1. SO2 adsorbed on Ru(0001), with a full layer of H in fcc hollows, coverage 0.99 per nm², intact: vdW-DF2 (remark: not checked against measurements; a bond of the surface opens) adsorption energy (negative if bound) 0.14 eV
2. clean Co(0001), ordered monolayer of the thiol C12H23F3S (R-SH → RS* + ½ H2, R = 12,12,12-trifluorododecyl), surface density 4.76 molecules per nm², 1 in each cell: rev-vdW-DF2 (remark: this kind of calculation missed its lab check; such changes were mostly too negative) work function shift relative to the uncoated surface -0.25 eV
3. a 4-atom Pt cluster on bare cubic TaN(100), distorted, unreacted with the surface: GGA-PBEsol (remark: the same calculation in r2SCAN+rVV10 missed its lab check; rests on an intact structure that is metastable against reacting with the surface; a soft, vacancy-free slab, unlike the real crystal) energy of the heaped or upright form less the flat-lying form 0.84 eV
4. amorphous In-Ga-Zn oxide (In:Ga:Zn = 3:1:2), O atom (bonded to 2 In and 1 Zn; 3.30 Å from the defect) at an O vacancy holding one H (charge -1; as H on metal; the missing O was bonded to 1 In, 1 Ga and 2 Zn; nearest metals Zn at 1.9 Å, Ga at 1.9 Å, Zn at 2.4 Å, In at 3.2 Å and Ga at 3.4 Å): r²SCAN (remark: such values missed their lab check; a learned potential made the glass; it may ionize in a larger cell; metals trap two of the electrons, and in HSE06 such forms are almost never as stable as charge +1) nuclear quadrupole coupling constant C_Q of ¹⁷O 4.78 MHz, EFG tensor asymmetry 0.29
5. layered hexagonal (held flat) Al0.67Sc0.33N with Ge on 12.5% of the cation sites and compensating vacancies on 4.17% of the cation sites, stress-free, one quasi-random Al24Sc16Ge6N48 cell: r²SCAN (remark: not checked against measurements) energy referenced to the wurtzite polymorph 122.2 meV per formula unit
6. an O vacancy near the interface of amorphous SiO2 on amorphous InGaZnO4 (model 2), 3.4 Å into the amorphous InGaZnO4 from interface 2, total charge +2, reaction: H in the O vacancy + H on a nearby anion → the vacancy + H2: r²SCAN (remark: one path at one site in one model; the end is hardly a minimum; the products have a lower arrangement; not checked against measurements) reverse reaction barrier 0.00 eV, energy difference between final and initial states, E_f − E_i 1.58 eV
7. pseudomorphic platinum on gold (100), 1 atomic layer: r2SCAN+rVV10 work function (WF) 5.89 eV, closest film–substrate contact to Au, first film layer 2.80 Å, average Bader charge of the first-layer atoms -0.09 e, absolute Hirshfeld spin moment per atom of the top layer 0.00 μ_B, d-band center of the top layer relative to the Fermi level -1.57 eV
8. the gas-phase reaction PH2Et → PH2 + Et: PBE0-D3(BJ) bond dissociation enthalpy (BDE) at 298 K 283.7 kJ/mol, reaction entropy change at 298 K, 1 bar 179 J/(mol K)